{"formula": "MnCrAsO6", "sg": "P42nm", "xc": "r²SCAN with spin–orbit coupling", "E_MAE [meV per magnetic atom]": -0.058}
{"formula": "rhombohedral antimony triselenide", "case": "hole carriers", "xc": "r²SCAN with spin–orbit coupling", "remark": "The undoped crystal's own electrons and holes change the coefficient by 10 μV/K or more up to 10¹⁸ per cm³ at 300 K, up to 10¹⁹ at 600 K and up to 10²⁰ at 900 K, and the second set's often at heavier doping and lower temperature too. Those values hang on the gap, and on giving electrons and holes the same relaxation time. r2SCAN usually makes a gap too narrow. HSE06 gives these bands a gap of 0.19 eV", "thermopower S with 1e+21 carriers/cm³ at room temperature [μV K⁻¹]": 42}
{"formula": "Ir2CrGa", "sg": "P4/mmm", "xc": "r2SCAN", "V_zz(Ir) [×10²¹ V/m²]": 17.0, "quadrupole asymmetry parameter for iridium": 0.00, "abs(C_Q) for Ir [MHz]": 335, "highest-frequency Ir NQR line [MHz]": 168}
{"formula": "YAsTe", "sg": "Pnma", "case": "holes", "xc": "HSE06 with spin–orbit coupling", "largest ratio of power factor to scattering time at 600 K [×10¹⁰ W/(m K² s)]": 0.89}
{"formula": "Ba3Si4P6", "sg": "No. 11", "xc": "r²SCAN with spin–orbit coupling", "remark": "The undoped crystal's own electrons and holes change the coefficient by 10 μV/K or more up to 10¹⁹ per cm³ at 900 K, and the second set's often at heavier doping and lower temperature too. Those values hang on the gap, and on giving electrons and holes the same relaxation time. r2SCAN usually makes a gap too narrow. HSE06 gives these bands a gap of 1.08 eV", "S (undoped, 300 K) [μV K⁻¹]": -210}
{"formula": "Pd6AuIn", "sg": "No. 187", "case": "197Au Mössbauer spectroscopy", "xc": "r2SCAN", "Mössbauer quadrupole splitting of gold [mm/s]": -0.09}
{"formula": "Li2VO2(PO4)", "sg": "Pna21", "xc": "r2SCAN", "rms displacement of P along the a axis at 298 K [Å]": 0.078, "root-mean-square displacement of phosphorus atoms along b at 298 K [Å]": 0.064, "root-mean-square displacement of phosphorus along the c axis at 298 K [Å]": 0.070, "rms displacement of O along the a axis at 298 K [Å]": 0.096, "root-mean-square displacement of oxygen atoms along b at 298 K [Å]": 0.086, "root-mean-square displacement of oxygen along the c axis at 298 K [Å]": 0.090}
{"formula": "Cs2OsBrCl5", "sg": "I4mm", "xc": "r²SCAN+rVV10", "abs(C_Q) for Os [MHz]": 780, "highest-frequency Os NQR line [MHz]": 390, "quadrupole asymmetry parameter for bromine": 0.27}
{"formula": "FePdAu", "sg": "C2/m", "xc": "r²SCAN with spin–orbit coupling", "Fe orbital moment for magnetization along the b axis [Bohr magnetons]": 0.040, "Fe orbital magnetic moment (spin quantization axis along [0.29 0 1]) [Bohr magnetons]": 0.041, "Pd orbital magnetic moment (spin quantization axis along [0.29 0 1]) [Bohr magnetons]": 0.038, "Au orbital magnetic moment (spin quantization axis along [0.29 0 1]) [Bohr magnetons]": 0.018}
{"formula": "Pd12Cu6Au", "sg": "No. 148", "xc": "r2SCAN", "abs(C_Q) for Au [MHz]": 21.4, "highest-frequency Au NQR line [MHz]": 10.7}
{"formula": "Cs2RbNiCl6", "sg": "Fm-3m", "xc": "HSE06", "maximum absolute site-projected moment within Ni spheres [Bohr magnetons]": 1.17}
{"formula": "melt-quenched amorphous indium-antimony-tellurium (11 at.% In, 12 at.% Sb and 77 at.% Te)", "xc": "r²SCAN with HSE06's shift", "theoretical Tauc bandgap E_g [eV]": 0.849, "optical constant n at 1550 nm": 4.164}
{"formula": "TiP2", "sg": "Pnma", "xc": "r2SCAN", "lowest plasmon energy [eV]": 20.56, "bandwidth of hyperbolic dispersion [eV]": 0.00}
{"formula": "Fe4Ni5Pt", "sg": "No. 12", "xc": "r²SCAN with spin–orbit coupling", "Pt orbital magnetic moment (spin quantization axis along [−0.04 0 1]) [Bohr magnetons]": 0.082, "Pt orbital moment for magnetization along the b axis [Bohr magnetons]": 0.086}
{"formula": "MnNiPtAl", "sg": "No. 119", "xc": "r²SCAN with spin–orbit coupling", "orbital magnetic moment of manganese with spins along c [Bohr magnetons]": 0.031, "orbital magnetic moment of nickel with spins along c [Bohr magnetons]": 0.029, "orbital magnetic moment of platinum with spins along c [Bohr magnetons]": 0.050, "orbital magnetic moment of aluminum with spins along c [Bohr magnetons]": -0.006, "orbital moment of Mn for a-axis magnetisation [Bohr magnetons]": 0.023, "orbital moment of Ni for a-axis magnetisation [Bohr magnetons]": 0.020}
{"formula": "HfIrPtZn", "sg": "I-4m2", "case": "193Ir Mössbauer spectrum", "xc": "r2SCAN", "Mössbauer quadrupole splitting of iridium [mm/s]": 1.24, "V_zz(Ir) [×10²¹ V/m²]": 8.04, "quadrupole asymmetry parameter for iridium": 0.00}
{"formula": "Ba2SrSnN", "sg": "No. 123", "xc": "r²SCAN with spin–orbit coupling", "magnetocrystalline anisotropy energy per unit volume [MJ/m³]": 0.12, "E_MAE [meV per magnetic atom]": 0.057}
{"formula": "Cr2VS4", "sg": "No. 8", "xc": "r2SCAN", "rms displacement of Cr along the a axis at 298 K [Å]": 0.073, "root-mean-square displacement of chromium atoms along b at 298 K [Å]": 0.074, "root-mean-square displacement of chromium along the c axis at 298 K [Å]": 0.073, "rms displacement of V along the a axis at 298 K [Å]": 0.077, "root-mean-square displacement of vanadium atoms along b at 298 K [Å]": 0.079, "root-mean-square displacement of vanadium along the c axis at 298 K [Å]": 0.073}
{"formula": "Ca2Ir2B", "sg": "No. 71", "xc": "r2SCAN", "V_zz(Ir) [×10²¹ V/m²]": 30.7, "quadrupole asymmetry parameter for iridium": 0.96}
{"formula": "vertical BiTeBr/Sb2Te3 heterostructure of monolayers", "xc": "r²SCAN+rVV10 with HSE06 band edges", "remark": "unreliable, as it has next to no gap", "conduction band offset E_c(BiTeBr) − E_c(Sb2Te3) [eV]": -1.129}
{"formula": "3R-AgRhO2", "case": "Cd incorporated on the Ag sublattice, in the growth that favours it most", "xc": "r²SCAN with HSE06 band edges", "remark": "further charges may be stable", "formation energy (charge +1, Fermi level at VBM) [eV]": 0.14}
{"formula": "MnRuGe", "sg": "No. 189", "xc": "r²SCAN with spin–orbit coupling", "magnetocrystalline anisotropy energy per unit volume [MJ/m³]": 1.60, "E_MAE [meV per magnetic atom]": 0.43, "μ₀H_a [T]": 3.6, "magnetic hardness parameter κ": 1.26, "BH_max limit [kJ/m³]": 252}
{"formula": "TiCoZn2", "sg": "No. 11", "xc": "r²SCAN with spin–orbit coupling", "Ti orbital magnetic moment (spin quantization axis along [−0.44 0 1]) [Bohr magnetons]": -0.006, "Co orbital magnetic moment (spin quantization axis along [−0.44 0 1]) [Bohr magnetons]": 0.055, "Ti orbital magnetic moment (spin quantization axis along [1 0 0.71]) [Bohr magnetons]": -0.010, "Co orbital magnetic moment (spin quantization axis along [1 0 0.71]) [Bohr magnetons]": 0.059}
{"formula": "melt-quenched amorphous Zr2Al2O7", "case": "Ag interstitial, mean over sites", "xc": "HSE06", "remark": "this method missed its lab check; a learned potential made the glass; only 3 of 6 sites gave a value; often inside a band", "vertical charge transition level above the VBM, charge +1 to +2 [eV]": -0.46, "E_c − E_vert(+1→+2) [eV]": 5.65}